First-principles data

- dissociation of adsorbed cyclo[CCHCH(O)CHCHCH] into cyclo[CCCH(O)CHCHCH]* and H* on Rh(211): harmonic transition-state theory on r2SCAN+rVV10//rev-vdW-DF2 (remark: the same calculation in rev-vdW-DF2 missed its lab check on barriers; the slab's lower magnetic state isn't used) log10 of the forward rate constant in s⁻¹ (200 °C) 11.4, log10 of the forward rate constant in s⁻¹ (300 °C) 11.7, log10 of the forward rate constant in s⁻¹ (400 °C) 12.0, log10 of the backward rate constant in s⁻¹ (300 °C, per site at unit coverages) 6.3